| crystal | case | method | remark | theoretical E_g at Γ (84-atom periodic sheet) [eV] |
|---|---|---|---|---|
| pristine free-standing hexagonal SiO₂ bilayer with one F atom on it | at the landing position | HSE06-D3(BJ) on r2SCAN+rVV10 geometries | bonds of the sheet break open | 3.23 |